DFT results

At the r²SCAN level, half-Heusler niobium iron antimonide shows a net spin moment of 0.00 Bohr magnetons per atom. At the r²SCAN level, ThCr2Si2-type YIr2Si2 shows a formation energy from the elements of -1.18 eV atom⁻¹.